## parallel GaSe bilayer along the AbbA BccB → AbbA CaaC sliding path, at +2% biaxial strain, sites lettered from the bottom, anions in capitals
optB86b-vdW results
remark: not checked against measurements; sensitive to the choice of valence shells
shear DW energy (FK model): 0.676 eV/nm
Frenkel-Kontorova tensile soliton energy: 1.063 eV/nm
tensile domain-wall width w from the Frenkel-Kontorova (FK) model: 6.15 nm